zinc blende ZnS, point defect I_S, 1 out of 16; DFT (PBEsol); lattice constant a: 5.429 Å; mean distance from the doped site to its 4 nearest neighbours: 2.773 Å; change in volume per atom: 4.030 %
CoCuGaAs (Pmn2_1, orthorhombic), point defect Hg_Ga, 1 out of 8; DFT (PBE); lattice constant a: 3.320 Å; lattice constant b: 5.870 Å; lattice constant c: 5.943 Å; mean distance from the doped site to its 8 nearest neighbours: 2.774 Å; change in volume per atom: 1.585 %
Na2S (Pnma); DFT (PBEsol); lattice constant a: 7.077 Å; lattice constant b: 4.279 Å; lattice constant c: 8.339 Å
Sn4SiGe5 (R3m, rhombohedral), point defect N_Ge (next to 3 Ge and 1 Sn), with 6.67% nitrogen; DFT (r2SCAN); lattice constant a: 4.204 Å; lattice constant c: 51.95 Å; mean distance from the doped site to its 4 nearest neighbours: 2.210 Å; change in volume per atom: -3.097 %
IrNi2Au (Pmmm); DFT (PBE); lattice constant a: 2.731 Å; lattice constant b: 3.579 Å; lattice constant c: 5.576 Å; density: 15.43 g/cm³; mean distance to the nearest neighbour: 2.577 Å; shortest distance between two atoms: 2.504 Å
hexagonal MoTe2, point defect In_Mo, with 12.5% indium; rev-vdW-DF2; lattice constant a: 3.550 Å; lattice constant c: 14.48 Å; mean distance from the doped site to its 6 nearest neighbours: 2.959 Å; change in volume per atom: 3.900 %
Ga2Al2PAs3 (P-4m2, tetragonal), with +0.5% equibiaxial strain parallel to (001) in the ordered crystal's frame; DFT (PBEsol); lattice constant a: 3.994 Å; lattice constant c: 11.15 Å
SnSe2, two-dimensional crystal; DFT (PBE); lattice constant a: 3.862 Å; height between the outermost atoms: 3.188 Å